First-principles data

tungsten monohydride [P63/mmc, #194] (-3% (0001) biaxial strain) was studied in LAK, where its density of states within about 0.2 eV of the Fermi energy equals 0.359 states/eV per atom, its Fermi velocity averaged over the Fermi surface equals 5.043 10⁵ m/s, its elastic strain energy equals 30.88 meV/atom and its average in-plane normal stress (+ tensile, − compressive) equals -18.23 GPa.